Formula & Case & Theory & Remark & Result \\
\hline
a-InGaZnO$_4$ cooled at a rate of 270 × 10¹² K/s & O atom (bonded to 1 In, 2 Ga and 1 Zn; 3.94 Å from the defect) at interstitial H (charge -1; as a hydroxyl; nearest metals Zn at 2.6 Å, In at 2.6 Å, In at 2.7 Å, Ga at 3.0 Å and In at 3.4 Å) & DFT-r2SCAN & not checked against measurements; a learned potential made the glass; metals trap two of the electrons, and in HSE06 such forms are almost never as stable as charge +1; without the cell's charged background, about 0.2 eV higher per unit of positive charge; with the core hole its sign may differ & initial-state O 1s core-level shift (CLS) from the mean O binding energy in the defect-free film 0.03 eV; O 1s binding energy shift in the initial-state approximation, relative to the same atom without the defect 0.11 eV \\
SiO$_2$ (amorphous) & reaction Si-O + H2 → Si-H + H-O of one molecule with one Si-O bond, attack at the Si of one SiO4 unit, 1.63 Å bond taken as typical, leaving O shared by 2 Si with a bridging angle of 142° & r²SCAN+rVV10 & barely checked against measurements; a learned potential made the glass; probably about 0.2 eV too low, to judge by coupled cluster on molecules & transition-state energy relative to the gas-phase molecule and pristine glass 2.68 eV; E$_{act}$ with respect to the molecule's most favorable state next to the bond 2.80 eV \\
amorphous Al$_2$O$_3$ film surface with an areal OH density of 7.2/nm² & reaction CoCp(CO)2 → Co(C5H5)(CO)* + CO (CoCp(CO)2 = dicarbonyl(cyclopentadienyl)cobalt), in-plane cell area 1.11 nm² & HSE06-D3(BJ)//r²SCAN+rVV10 & not checked against measurements; one patch of a glass that a learned potential made; the slab has a lower form & reaction energy with the products still adsorbed, referenced to the separated reactants 0.33 eV; overall reaction energy, separated reactants to separated products 0.56 eV; energy required to desorb the gaseous product 0.22 eV \\
surface-hydroxylated m-HfO$_2$($\bar{1}$11) (2.3 OH_t and 2.3 OH_br per nm²) & C atom (bonded to 3 H and C) of intact adsorbed BuSH, adsorbate coverage of 0.76 per nm² & HSE06 ΔSCF on r²SCAN+rVV10 geometries & its lab check passed, but had no case like this & C 1s core-electron binding energy (CEBE) from the adsorbate-free substrate's vacuum level on a scale anchored to one measured line 289.63 eV \\
reaction Al(CF$_3$)$_2$(g) + e⁻ → Al(CF$_3$)⁻(g) + CF$_3$(g) & - & r²SCAN-D4//ωB97X-D3(BJ) & not checked against measurements & thermochemical onset at 0 K 0.88 eV \\
adlayer of CoCp on Al/Co-terminated CoAl(110) & slab cell with a surface area of 1.6 nm² & rev-vdW-DF2 & not checked against measurements & average formation energy per adsorbate with respect to solid Co, CH$_4$ gas and H$_2$ gas, 0.6 adsorbates/nm² 4.87 eV; average formation energy per adsorbate with respect to solid Co, CH$_4$ gas and H$_2$ gas, 2.5 adsorbates/nm² 4.94 eV; average formation energy per adsorbate with respect to solid Co, CH$_4$ gas and H$_2$ gas, 3.1 adsorbates/nm² 5.09 eV \\
AlH(OH)⁻ + H dissociation channel of electron attachment to an isolated AlH$_2$(OH) molecule & - & ωB97M-V//ωB97X-D3(BJ) & not checked against measurements & thermochemical onset at 0 K 2.51 eV \\
dissociative electron ionisation of an isolated CoF$_2$(NH$_2$) molecule into CoF$_2$⁺, neutral NH$_2$ and 2 outgoing electrons & - & B2GP-PLYP-D3(BJ)//ωB97X-D3(BJ) & not checked against measurements & thermochemical onset at 0 K 12.73 eV \\
amorphous Si$_3$N$_4$ surface with 4.3 NH$_2$ nm⁻² and 4.3 NH nm⁻² & reaction Mo(CO)6 → Mo(CO)5* + CO at a full inhibitor layer of acetic acid (bound by AcOH + NH2* → C2H3O2* + NH3; 4.3 per nm²), less one molecule per cell,, in-plane cell area 1.16 nm² & optB88-vdW//r²SCAN+rVV10 & not checked against measurements; its edge-sharing tetrahedra may be unusually reactive; one patch of a glass that a learned potential made; the slab has a lower form & ΔE‡ relative to the separated reactants 0.40 eV; ΔE‡ (from the adsorbed state) 1.17 eV; change in transition-state energy due to the inhibitor (inhibited − uninhibited, most favorable site on each) -0.02 eV; reaction energy with the products still adsorbed, referenced to the separated reactants 0.05 eV; overall reaction energy, separated reactants to separated products 0.27 eV \\
gas-phase reaction Sn(NEtMe)4 → Sn(NHMe)(NEtMe)3 + C2H4 & - & PBE0-D3(BJ) & not checked against measurements & ΔH(298 K) of reaction 93.5 kJ/mol; reaction entropy ΔS$_r$ (298 K, 1 bar) 174 J/(mol K) \\
ion-pair production in the gas phase (e + SiHClBr → SiHBr⁺ + Cl⁻ + e) & - & CCSD(T)//ωB97X-D3(BJ) & not checked against measurements & thermochemical onset at 0 K 8.77 eV \\
NiCp2 adsorbed on Si(100)-(2×1), with one H on each dimer atom & adsorbed without dissociation, 0.85/nm² & r²SCAN+rVV10 & not checked against measurements; at best metastable, as a reacted form is lower in r2SCAN+rVV10 & adsorption energy, defined as E(adsorbate/surface) − E(surface) − E(free adsorbate) -0.49 eV \\